{"compound": "low-cristobalite SiO2(101) carrying 4.9 single (Q³) SiOH groups per 100 Å²", "system": "reaction Zn-O-H* + GaMe3 → Zn-O-GaMe2* + CH4 (next cycle's ligand exchange; following O-H* + ZnMe2 → O-ZnMe* + CH4 and then O-ZnMe* + H2O → O-Zn(OH)* + CH4; the grafted Zn is bonded to one O and one OH of the surface), simulation cell of area 1.63 nm²", "method": "rev-vdW-DF2//r2SCAN+rVV10", "remark": "not checked against measurements", "adsorption energy before reaction (negative if bound) [eV]": -0.86, "reaction energy (from the separated reactants to the separated products) [eV]": -1.24, "reaction energy (from the separated reactants to the adsorbed products, before desorption) [eV]": -1.32, "desorption energy of the gaseous product [eV]": 0.08}
{"compound": "clean Ge(001)-(2×1) surface", "system": "reaction GeH3SiH3(g) → GeH3* + SiH3* (dissociative adsorption; the two halves go to facing atoms of two dimer rows) at whichever two nearby dimer atoms give the lowest path (bare Ge and bare Ge), surface supercell of 2.56 nm²", "method": "r2SCAN+rVV10", "remark": "not checked against measurements", "adsorption energy before reaction (negative if bound) [eV]": -0.61, "reaction energy (from the separated reactants to the product) [eV]": -1.55, "reaction energy (from the separated reactants to the product, at the best site found) [eV]": -1.96}